We ran r2SCAN molecular dynamics on the recoil ejection of HfS3 from the surface of m-HfO2(-111), bare before treatment, with S on O sites at 5.3 nm⁻² (outward-normal kick to the whole HfS3 group incl. shared ligands, 3 Hf-O and 5 S-Hf bonds to the surface, Hf 1.44 Å below the highest atom, 1.31 nm² cell, 0 K, one trajectory, 17.5 eV recoil, departing fragment = kicked atoms plus ligands that stayed on them, minus any that broke away) and found that its rise of the departing fragment at 15.54 fs is 0.53 Å, its rise of the departing fragment at 34.06 fs is 1.07 Å, its rise of the departing fragment at 53.74 fs is 1.54 Å, its rise of the departing fragment at 77.72 fs is 2.01 Å, its rise of the departing fragment at 107.72 fs is 2.53 Å and its rise of the departing fragment at 137.72 fs is 3.02 Å.